DFT results

When P for Si in plane 3 (site 1, with 1 Ge and 3 Si as neighbours) at a contact of amorphous Ti0.50(Si,Ge)0.50 on Si0.5Ge0.5, wide sample 10 is calculated with HSE06 (VASP, unrelaxed), the segregation energy from the bulk is -0.841 eV and the shift of the electron barrier is -0.393 eV.